{"formula": "Cu1 P1 S1 Si1", "sg": "R3m", "xc": "TASK", "reciprocal of the direction-averaged inverse hole effective mass [m₀]": 0.581}
{"formula": "ZnSc2GeN4", "sg": "Pm", "xc": "r²SCAN", "remark": "doubtful", "reciprocal of the direction-averaged inverse hole effective mass [m₀]": 2.288}
{"formula": "PbLaS2F", "sg": "P4/nmm", "xc": "r2SCAN+SOC", "remark": "doubtful: the gap is so narrow that the bands may be inverted", "reciprocal of the direction-averaged inverse hole effective mass [m₀]": 0.973}
{"formula": "Ir1 K1 Se2", "sg": "P-3m1", "xc": "GAM", "reciprocal of the direction-averaged inverse hole effective mass [m₀]": 1.074, "Voigt–Reuss–Hill shear modulus [GPa]": 30.55, "isotropic Young's modulus in the Voigt–Reuss–Hill (VRH) scheme [GPa]": 76.55, "c11 [GPa]": 115.2, "c12 [GPa]": 34.66}
{"formula": "Pb1 S1 Se1 Sn1", "sg": "P2/m", "xc": "GAM", "remark": "doubtful", "reciprocal of the direction-averaged inverse hole effective mass [m₀]": 0.120}
{"formula": "B1 Br1 O3 Sn2", "sg": "P321", "xc": "mBEEF", "reciprocal of the direction-averaged inverse hole effective mass [m₀]": 1.190}
{"formula": "K2Tl3InCl6", "sg": "C2", "xc": "r²SCAN", "remark": "doubtful", "reciprocal of the direction-averaged inverse hole effective mass [m₀]": 1.093}
{"formula": "La3Lu3Bi2O6", "sg": "Cm", "xc": "r²SCAN", "reciprocal of the direction-averaged inverse hole effective mass [m₀]": 0.325, "largest normal-mode wavenumber at the simulation cell's Brillouin-zone center [cm^-1]": 502.4, "ΔH_mix relative to La3BiO3 (C2/m) and Lu3BiO3 (C2/m) [meV/atom]": 38.85}